Crystal	Space group	Case	Theory	Remark	Result
ordered In0.25Ga0.75 (100) surface	I4/mmm, No. 139	slab thickness = 6.1 Å	DFT (r2SCAN)	doubtful	density of states within about 0.2 eV of the Fermi level 0.372 states/eV per atom
Al4CuTi2 (11-20) surface	R3m, No. 160	slab thickness = 5.6 Å	DFT (PBEsol)	-	work function 3.93 eV
SrCaNCl	R3m	(11-20) surface, 3.7 Å film	DFT (r2SCAN)	-	electron affinity 1.35 eV
MgZnTe2	Pna21	(010) surface, 17.7 Å film	r2SCAN+D3(BJ)-ATM	-	surface energy 0.39 J/m2
TaSn2	P3112	neutral Ta-on-Sn antisite, 27-atom cell, Ta-rich	hybrid DFT (HSE06)	doubtful: it includes the strain energy of another functional's geometry	formation energy 0.50 eV
ordered Cs0.25Rb0.75F2	Immm, No. 71	-	hybrid DFT (HSE06)	-	computed band gap 0.00 eV
La6As3TeSe2	P-1, No. 2	S_Se center, substituted fraction x = 1/6	DFT (PBEsol)	-	density of states within about 0.4 eV of the Fermi level 0.412 states/eV per atom
SrH2S2	P-3m1, No. 164	isolated sheet, 4-layer	DFT-LDA	-	electron affinity 1.93 eV
Ga5As3Te3	Pmm2, No. 25	Cd_Ga center (next to 3 As and 1 Te), substituted fraction x = 1/15	hybrid DFT (HSE06)	-	density of states within about 0.4 eV of the Fermi level 0.088 states/eV per atom
IrCuAl2	Cmme	Cd substituting for Ir, 1 in 8	DFT (PBEsol)	-	density of states within about 0.4 eV of the Fermi level 0.237 states/eV per atom
Ca3PBr2Cl	P4/mmm, No. 123	-	hybrid DFT (HSE06)	-	formation energy -2.01 eV/atom
CsCOF3	P21/c, No. 14	-	hybrid DFT (HSE06)	-	formation energy -2.11 eV/atom